First-principles data

| compound | system | theory | Fe–OH bond length [angstrom] | shortest Fe–O(aqua) bond length [angstrom] | longest Fe–OH2 bond length [angstrom] |
|---|---|---|---|---|---|
| [Fe(OH)(H2O)5]²⁺ in aqueous solution | octahedral, sextet | B3LYP-D4/C-PCM with no outer waters | 1.824 | 2.088 | 2.149 |
| aqueous [Fe(OH)(H2O)5]⁺ | octahedral, quintet | B3LYP-D4/C-PCM with no outer waters | 1.942 | 2.200 | 2.263 |